DFT results

When CdMg2Se4Zn (space group Cm, No. 8) is calculated with HISS, the calculated band gap E_g is 3.01 eV. We ran HISS on Bi2Cd2Ra (space group P-3m1, No. 164) and found that its calculated band gap E_g is 0.00 eV. We ran MACE-MPA-0 (machine-learned potential) on Se3W (space group Im-3, No. 204) (-2% biaxial strain in the (001) plane) and found that its E_strain is 6.777 meV per atom and its half-trace of the in-plane stress tensor (compression negative) is -2.813 GPa. When MoN (space group P63/mmc) (-1.2% biaxial strain in the (11-20) plane) is calculated with r2SCAN+SOC, the density of states N(E) averaged over approximately E_F ± 0.2 eV is 0.355 states/eV per atom, the E_strain is 7.142 meV per atom and the half-trace of the in-plane stress tensor (compression negative) is -9.675 GPa.